First-principles data

| compound | symmetry | system | method | result | measured |
|---|---|---|---|---|---|
| hexagonal La-Ga compound LaGa2 | P6/mmm | +0.75% isotropic strain within the (0001) plane | PBEsol | lattice constant a 4.328 Å; lattice constant c 4.342 Å; density 6.563 g/cm³; mean distance to the nearest neighbour 2.769 Å; shortest distance from La to its first shell of neighbours 3.310 Å; longest distance from La to its first shell of neighbours 3.310 Å | unstrained LaGa2 (C32, P6/mmm): a = 4.32, c = 4.427 Å |
| tetragonal TaNbCN | P4/mmm | -1.2% isotropic strain within the (100) plane | WC | density of states within about 0.2 eV of the Fermi level 0.403 states/eV per atom; mean Fermi velocity 8.456 10⁵ m/s | - |